DFT results

Q: What does MACE-MPA-0 (machine-learned potential) give for BAl6As6Sb in No. 160?
A: The formation energy is -0.24 eV/atom.